First-principles data

GGA-PBE run on HfVO4 (I41md) (remark: without LO-TO splitting) finished: highest phonon wavenumber at q = 0 (without LO–TO splitting) = 776 cm-1
r2SCAN meta-GGA run on Pb3ZrSn2O9 (Pmm2), +0.5% biaxial strain in the (001) plane finished: electron band mass = 0.40 m₀
GGA-PBE run on ordered In1.5Al0.5O3 (R3, #146), -2.4% uniaxial strain along [0001] (remark: doubtful) finished: hole effective mass mh* harmonically averaged over directions = 2.470 m₀
GGA-PBE run on ordered AlP0.5As0.5 (R3m, #160), +1.5% uniaxial strain along [11-20] finished: lowest zone-center optical phonon frequency (negative if imaginary) = 89.58 cm-1
GGA-PBEsol run on Pt3Cs2S2Se2 (Fmm2, #42), +2% biaxial strain in the (001) plane, other dimensions held finished: mean nearest-neighbor separation = 2.701 angstrom, minimum distance from Pt to its nearest neighbors = 2.357 angstrom, first-shell Pt bond distance (max.) = 2.470 angstrom
r2SCAN meta-GGA run on HfNbO4 (P-4m2) finished: average volume per atom = 10.9 Å3/atom
GGA-PBEsol run on Pd3NiGe4 (Pm, #6), +2.4% biaxial strain in the (001) plane finished: DOS near EF (about ±0.2 eV) = 0.274 states/eV per atom, strain energy per atom = 9.653 meV atom⁻¹, mean in-plane normal stress in the tension-positive convention = 4.116 GPa
MACE-MPA-0 (machine-learned potential) run on cupric oxide (CuO) (P42/mmc, #131) finished: incompressibility = 132 GPa
BLYP run on YCrO3 (Pnma), +3% biaxial strain in the (001) plane (remark: not the ground state) finished: max. atomic spin moment ms = 2.641 μB; vs experiment: unstrained YCrO3 (Pnma): ordered moment = 2.96 μB (for Cr, 4.2 K)
EAM (force field) run on Ni4Pd2Pt3Fe3 (Pmm2, #25) finished: incompressibility = 179 GPa
GGA-PBEsol run on NbBGe2 (R3m), at 15 GPa finished: dilatation ΔV/V = -9.219 %
MS2 run on AlSc2BN4 (Pm, #6), on the lattice of Ga2AlBN4 (remark: doubtful) finished: hole effective mass mh* harmonically averaged over directions = 1.489 m₀